Crystal & Space group & System & Method & Remark & Result \\
\hline
uncovered (0001) face of ruthenium & - & band of the rock of CH3 bonded to three Ru (the higher in wavenumber of 2 such; one mode per cell) at the reacting site after the step InMe3 → InMe2* + Me*, 1.0 nm² cell & PBEsol & not checked against measurements; the product may have lower forms & IR intensity per cell with the field normal to the surface 0.1 km/mol \\
polar orthorhombic (Pca21) ZrO2 & - & (011) film at -1% biaxial strain, uniform polarization reversal with oxygen crossing the cation planes, through Pbcm & LDA & not checked against measurements & ferroelectric switching energy barrier 132.8 meV per formula unit; spontaneous polarisation along c, taken as half the switched charge 65.5 μC/cm² \\
corundum (aluminum oxide) & - & La dopant on an Al site paired with a Ge dopant on an Al site, charge +2, spin 1/2, about C1 symmetry, nucleus: La with 11 O at 2.13 to 3.04 Å, part of the defect, 4.13 Å from the atom with the most spin & DD-PBE0 on HSE06 geometries & the isotropic part lacks core polarization & isotropic part of the ¹³⁹La hyperfine tensor 55.6 MHz; lanthanum-139 axial hyperfine parameter b (with A∥ = a + 2b) 40.1 MHz \\
amorphous indium gallium zinc oxide with an atomic ratio of In:Ga:Zn = 2:1:1 & - & In atom (neighbours O at 2.02, 2.07, 2.08 and 2.27 Å; H at 2.44 Å; nearest metal Zn at 2.97 Å; 2.26 Å from the defect) at an O vacancy with one H 2.0 Å away (charge 0; as H on metal; the missing O was bonded to 1 In, 1 Ga and 1 Zn; the metals nearest to the vacant site are Ga at 1.7 Å, In at 2.3 Å, Zn at 2.6 Å, Zn at 2.9 Å and Ga at 3.4 Å) & LAK on r2SCAN geometries & not checked against measurements; a learned potential made the glass; the isotropic part lacks core polarization; this form is never the stable one in HSE06 & isotropic hyperfine interaction with the indium-115 nucleus 40.0 MHz; ¹¹⁵In A-tensor principal value (smallest by absolute value) 17.0 MHz; principal ¹¹⁵In hyperfine coupling constant of intermediate magnitude 20.0 MHz; largest-magnitude principal value of the ¹¹⁵In hyperfine tensor 83.0 MHz \\
cubic zinc telluride & - & P dopant on a Te site, charge -1, no free-carrier scattering, 1e20 defects/cm³ & PBEsol (partly with r2SCAN force constants) + T-matrix and Boltzmann transport & the same calculation in r2SCAN missed its lab check on dopants that give free carriers; the defect's scattering is probably a little low & reduction in lattice thermal conductivity at 300 K 23 %; defect-induced thermal resistivity at 300 K 13 m K/kW \\
Ga$_2$O$_3$ with an amorphous structure & - & mean spectrum of 8 random O atoms, defect-free, quenched sample 8, 1 eV broadening, energy scale calibrated to ZnO's measured peak & r2SCAN with half a core hole & not checked against measurements; a learned potential made the glass & O K-edge absorption cross section at the 1st of 2 peaks 1.07 Mb; maximum cross-section σ$_{max}$ of O K-edge absorption peak 2 of 2 0.96 Mb \\
(0001) face of beta-Si$_3$N$_4$ bearing 6.0 NH$_2$ and 6.0 NH species per square nanometre & - & C atom (in C9H24N3Zr; bonded to 2 H, N and C; one of 3 alike) of the adsorbed product of the step N-H* + Zr(NEtMe)4 → N-Zr(NEtMe)3* + HNEtMe, coverage 0.67 per nm² & HSE06 ΔSCF on r2SCAN+rVV10 geometries & not checked against measurements; the product may have lower forms & shift in C 1s binding energy relative to C bonded to 2 H, N and C in gas-phase Zr(NEtMe)4 (TEMAZ) -1.37 eV \\
Ge(100)-(2×1) with one SH and one H coadsorbed on each dimer in a non-alternating arrangement along the row & - & O atom (in ClMoO2; bonded to Mo; one of 2 alike) of the adsorbed product of the step S-H* + MoO2Cl2 → S-MoO2Cl* + HCl, coverage 0.78 per nm² & PBEsol ΔSCF on r2SCAN+rVV10 geometries & its lab check passed, but had no case like this; the product may have lower forms; less sure, as electrons probably drifted into a level that the hole pulls down & O 1s BE (vs. E$_{vac}$ of the adsorbate-free surface, one-point calibration to experiment) 535.59 eV \\
zirconium orthosilicate & No. 141 & interstitial Ru & G₀W₀@r2SCAN + r2SCAN relaxation energies & a lower state may be missing; less sure for a partly filled d or f shell; an unsure finite-size correction; the host's gap may be too narrow; not converged with the cell's size; not checked against measurements & (3+/2+) triple donor level above the valence band 2.13 eV \\
O diffusion along the Σ3 (111)[1-10] symmetric tilt grain boundary in bcc W & - & - & RPBE & the same calculation in r2SCAN missed its lab check & activation enthalpy of diffusion in the [1$\bar{1}$0] direction, including any defect formation enthalpy 1.31 eV; activation enthalpy of diffusion in the [11$\bar{2}$] direction, including any defect formation enthalpy 1.31 eV; activation energy difference relative to bulk diffusion, along the easiest direction 1.10 eV; segregation-corrected activation energy difference, Q$_{gb}$ + E$_{seg}$ − Q$_{bulk}$ (easiest direction) -2.25 eV \\
wurtzite beryllia & No. 186 & B dopant on a Be site paired with a B dopant on a Be site, in its lowest form at each charge & r2SCAN & not checked against measurements & (0/-) acceptor level above the valence band 6.65 eV; linear pressure coefficient of ε(0/-1) − E$_{VBM}$ 36 meV/GPa; shift per unit pressure of the (0/-1) trap depth measured from the conduction band edge, E$_C$ − E$_T$ 13 meV/GPa \\
oxygen interstitial near the interface between monoclinic HfO$_2$(001) and amorphous SiO$_2$ & - & 5.1 Å into the monoclinic HfO2 from interface 2, bonded to 3 Hf + 1 O at charge +2, bonded to 3 Hf at charge -2, Fermi level at the VBM of monoclinic HfO2, against O2 molecules & HISS & one site in one model; the defect moves or rebonds away from this site; not checked against measurements & defect formation energy E$_f$ for q = 0 1.48 eV; defect formation energy E$_f$ for q = -1 4.19 eV; defect formation energy E$_f$ for q = -2 6.24 eV \\
SnF$_4$(001) slab & - & reaction Sn(CF3COO)2* + 2 F* → Sn vacancy + SnF2(CF3COO)2(g) at a top Sn atom (originally bonded to 6 F), 1.65 nm² cell & rev-vdW-DF2//r2SCAN+rVV10 & not checked against measurements; a state may be metastable & energy cost of releasing the etch product from the surface into the gas phase 2.86 eV \\
amorphous In-Zn oxide (In:Zn = 1:5) & - & O atom (neighbours Zn at 1.91 Å (which has 4 O), Zn at 1.92 Å (4 O), Zn at 1.95 Å (3 O), Zn at 2.01 Å (4 O); 2.63 Å from the defect) at an O vacancy holding one H (charge +1; as H on metal; the missing O was bonded to 4 Zn; nearest metals Zn at 1.9 Å, Zn at 2.0 Å, Zn at 2.0 Å, Zn at 2.6 Å and In at 3.0 Å) & HSE06 ΔSCF on r2SCAN geometries & not checked against measurements; a learned potential made the glass; without the cell's charged background, about 0.2 eV higher per unit of positive charge & O 1s core-level binding energy shift relative to the O average in the defect-free film 0.35 eV \\
gaseous NiH(iPr-amd) & - & name: (N,N'-diisopropylacetamidinato)hydridonickel & G0W0@ωB97X-D3(BJ)//ωB97X-D3(BJ) & not checked against measurements & BE of occupied level 13 (levels counted from the highest, degeneracies grouped) 12.0 eV; BE of occupied level 14 (levels counted from the highest, degeneracies grouped) 12.0 eV; BE of occupied level 15 (levels counted from the highest, degeneracies grouped) 12.2 eV; BE of occupied level 16 (levels counted from the highest, degeneracies grouped) 12.2 eV; BE of occupied level 17 (levels counted from the highest, degeneracies grouped) 12.2 eV; BE of occupied level 18 (levels counted from the highest, degeneracies grouped) 12.3 eV \\
reaction Si2H6* → 2 SiH3* on Ru/Si-terminated CsCl-type RuSi(110) precovered with 7.2 Cl per nm² & - & 0.97 nm² cell & r2SCAN+rVV10//rev-vdW-DF2 & not checked against measurements; the surface itself rearranges; the layer rearranges into a higher form than its reference, and a lower one may exist & energy change of the surface reaction, each species adsorbed on its own 0.01 eV \\
IGZO & No. 10 & In vacancy paired with a Sn dopant on a Ga site, with its cations ordered, on the In site with 6 O neighbours at a mean 2.19 Å, net spin 2 μB at charge 0 and 1 μB at charge -1 & HISS & one charge is never the lowest (negative U); the same atoms are lower as another defect & generalised configuration coordinate offset ΔQ between the 0 and -1 charge states 3.17 amu^½ Å; largest atomic displacement between the 0 and -1 charge states 0.21 Å \\
amorphous indium gallium zinc oxide with an atomic ratio of In:Ga:Zn = 2:3:1 & - & O atom (bonded to 3 In and 1 Ga; 3.56 Å from the defect) at an O vacancy (charge 0; the missing O was bonded to 2 Ga and 1 Zn; nearest metals Ga at 1.5 Å, Zn at 1.8 Å, In at 2.5 Å, Ga at 3.0 Å and Zn at 3.2 Å) & r2SCAN & not checked against measurements; a learned potential made the glass; with the core hole its sign may differ & O 1s binding energy shift in the initial-state approximation, relative to the O mean in the pristine film 0.11 eV; initial-state ΔBE(O 1s) vs. the same atom without the defect -0.01 eV \\
In:CdS in the wurtzite (P6₃mc) phase at [In] = 1.2×10²¹ cm⁻³ (6.25% of the Cd sites) & - & periodic array of neutral dopants, at the undoped r2SCAN+rVV10 lattice, no spin-orbit coupling & HSE06 on r2SCAN geometries & not checked against measurements & calculated band gap E$_g$ of the undoped host 2.215 eV \\
amorphous indium gallium zinc oxide with an atomic ratio of In:Ga:Zn = 1:3:2 & - & O atom (neighbours Zn at 1.83 Å (which has 4 O), Ga at 1.83 Å (4 O), Zn at 1.92 Å (4 O); 2.37 Å from the defect) at an O vacancy with one H 2.6 Å away (charge -1; as H on metal; the missing O was bonded to 1 Ga and 3 Zn; the metals nearest to the vacant site are Ga at 1.5 Å, Zn at 1.7 Å, Zn at 1.8 Å, Zn at 3.0 Å and Ga at 3.3 Å) & HSE06 ΔSCF on r2SCAN geometries & not checked against measurements; a learned potential made the glass; metals trap two of the electrons, and in HSE06 such forms are almost never as stable as charge +1; without the cell's charged background, about 0.2 eV higher per unit of positive charge & O 1s core-level binding energy shift relative to the O average in the defect-free film -0.80 eV \\
TaCl$_5$ adsorbed on Si-terminated TaSi$_2$(10$\bar{1}$2) with 11.8 × 10¹⁴ atoms/cm² of predeposited Si & - & 1.53 nm² cell & optB88-vdW//rev-vdW-DF2 & the same calculation in rev-vdW-DF2 missed its lab check on clean surfaces; a ligand has nearly left the adsorbed molecule; the clean surface was searched harder than the layer & ΔΔE_ads vs. clean surface (positive = weaker binding) 0.31 eV \\
the aqueous cleavage of the Al-O bond of AlCl2(H2O)-OAl(OH)2(H2O) (a cluster model of Al2O3) by water & - & 3 further explicit waters, in pure water, hydrolysis & B3LYP-D4/C-PCM & this method missed its lab check; the metal has fewer neighbors than in many solids, so may react far more easily than its film; the metal may hold too few waters; ωB97M-V's barriers on metals are below measured ones; forms with a further bridge, which can be much lower, were left out & increase in Gibbs energy at 25 °C across the pair of points setting the barrier in ωB97M-V 55.3 kJ mol⁻¹ \\
cubic SrTiO$_3$ (Pm-3m) with Hf at 12.5% of the Ti positions and a dopant density of 2.1 × 10²¹ /cm³ & - & periodic array of neutral dopants, at the undoped r2SCAN lattice, no spin-orbit coupling & TASK on r2SCAN geometries & the same calculation in HSE06 missed its lab check; forms that distort the whole host were lower & calculated dopant-induced band-gap change ΔE$_g$ between host-derived band edges 0.105 eV \\
solid Ti(C10H18N2P)3 (C10H18N2P has SMILES CC(C)(C)c1n[n-]c(C(C)(C)C)p1) & - & molecular crystal, space group P-1, 2 formula units per primitive cell, an ordered model of a disordered crystal & rev-vdW-DF2 & this method missed its lab check on differences between like compounds; this functional's sublimation energies depend on the pseudopotentials & electronic sublimation energy (no vibrational corrections) 176.0 kJ mol⁻¹; subl. enthalpy (298 K, ΔE$_{static}$ − 2RT approximation) 171.0 kJ mol⁻¹; static sublimation energy without molecular relaxation 180.3 kJ mol⁻¹; energy change upon gas-phase geometry optimization of a molecule extracted from the crystal -4.3 kJ mol⁻¹ \\